According to HSE06, Ba2SrB2S6 in C2/m has a calculated energy gap of 3.09 eV.
According to HSE06, NaAgMoO4 in Pnma has a calculated energy gap of 3.92 eV.
At the r²SCAN level, Ca₅Ga₂Ge in I4/mcm, no. 140 shows a calculated energy gap of 0.00 eV.
According to HSE06, gallium monoiodide in I4/mmm, no. 139 has a calculated energy gap of 1.45 eV.
According to HSE06, FeTiF6 in C2 has a calculated energy gap of 2.32 eV.
At the r2SCAN+rVV10 level, ordered KNa₀.₅Li₀.₅Se in Ibam, no. 72 shows a calculated energy gap of 2.92 eV.
At the HSE06 level, iron(III) fluoride in R-3, no. 148 shows a calculated energy gap of 5.17 eV.
According to HSE06, Cs₄TlAg₃F₁₂ in Im-3m, no. 229 has a calculated energy gap of 0.00 eV.
According to r²SCAN, La₂Pt₆AlSi in Pmmn, no. 59 has a calculated energy gap of 0.00 eV.
According to HSE06, NiMnSe₂ in P4/mmm, no. 123 has a calculated energy gap of 0.63 eV.
According to r2SCAN+rVV10, HgScF₅ in Immm, no. 71 has a calculated energy gap of 3.46 eV.
At the r²SCAN level, K₃Ca₄F₁₂ in Im-3, no. 204 shows a calculated energy gap of 0.00 eV.
According to HSE06, LaScS2 in R-3m has a calculated energy gap of 0.00 eV.
At the HSE06 level, KGaSn₂F₈ in P-1, no. 2 shows a calculated energy gap of 4.82 eV.
According to HSE06, KAc(SeO₃)₂ in R-3, no. 148 has a calculated energy gap of 5.70 eV.
At the r²SCAN level, Sc₂Zr₃Zn₂ in R3m, no. 160 shows a calculated energy gap of 0.00 eV.